First-principles data

| crystal | space group | case | functional | result | measured |
|---|---|---|---|---|---|
| Ti$_{7}$Rh | C2/m, no. 12 | - | GGA-PBE | mass density 5.49 g/cm³; E$_{coh}$ 5.55 eV per atom; Fermi-level density of states 1.45 per eV per atom | - |
| KPt2Zn2B | P4/mmm | no spin | r²SCAN | mass density 8.96 g/cm³; E$_{coh}$ 3.79 eV per atom; Fermi-level density of states 0.63 per eV per atom | - |
| FePtGe | F-43m | - | r²SCAN | mass density 10.56 g/cm³; E$_{coh}$ 4.99 eV per atom; Fermi-level density of states 0.671 per eV per atom | - |
| FeGa$_{2}$Ge | P4$_{2}$/mnm, no. 136 | - | r²SCAN | mass density 7.04 g/cm³; decomposition energy ΔE$_{d}$ (compound minus competing phases) 117 meV/atom; E$_{coh}$ 3.52 eV per atom; Fermi-level density of states 0.26 per eV per atom | - |
| Li$_{2}$Ca$_{3}$ | R$\bar{3}$m, no. 166 | - | r2SCAN+rVV10 | mass density 1.30 g/cm³; E$_{coh}$ 1.96 eV per atom; Fermi-level density of states 0.897 per eV per atom | - |
| YTa$_{3}$N$_{4}$ | P6$_{3}$/mmc, no. 194 | - | r²SCAN | mass density 12.57 g/cm³; decomposition energy ΔE$_{d}$ (compound minus competing phases) 78 meV/atom; E$_{coh}$ 7.32 eV per atom; Fermi-level density of states 0.02 per eV per atom | - |
| (Cl$_{2}$O)$_{2}$(Br$_{2}$) | C2/m, no. 12 | - | r2SCAN+D4 | mass density 2.67 g/cm³; decomposition energy ΔE$_{d}$ (compound minus competing phases) 243 meV/atom | - |
| cotunnite PbCl$_{2}$ | - | - | GGA-PBE | mass density 5.45 g/cm³; decomposition energy ΔE$_{d}$ (compound minus competing phases) 6 meV/atom; E$_{coh}$ 3.13 eV per atom | density 5.85 g/cm³ (cotunnite), cohesive energy 2.74 eV per atom (heats of formation) |
| Na$_{2}$Ni$_{2}$O$_{4}$I | P2/m, no. 10 | - | r²SCAN | mass density 4.45 g/cm³; decomposition energy ΔE$_{d}$ (compound minus competing phases) 35 meV/atom; E$_{coh}$ 3.95 eV per atom | - |
| CaAl2Si2-type BaMg$_{2}$As$_{2}$ | - | - | r2SCAN+rVV10 | mass density 4.18 g/cm³; decomposition energy ΔE$_{d}$ (compound minus competing phases) -126 meV/atom; E$_{coh}$ 3.55 eV per atom | - |
| LaMoN$_{3}$ | P4mm, no. 99 | - | r2SCAN+D4 | mass density 6.83 g/cm³; decomposition energy ΔE$_{d}$ (compound minus competing phases) 21 meV/atom; Fermi-level density of states 0.10 per eV per atom | - |
| Mn2S3 | R-3c | - | r²SCAN | mass density 3.80 g/cm³; decomposition energy ΔE$_{d}$ (compound minus competing phases) 55 meV/atom; E$_{coh}$ 3.93 eV per atom; Fermi-level density of states 0.36 per eV per atom | - |